Simulation summary

Task: estimate the LAK on r2SCAN geometries result for an O atom (bonded to 2 Ga and 1 Zn at 1.86 to 1.96 Å) in amorphous InGaZnO4 of low density (5.53 g/cm³) (defect-free, quenched sample 4) (remark: such values missed their lab check; a learned potential made the glass).
Answer: ¹⁷O quadrupole coupling constant (C_Q) 5.35 MHz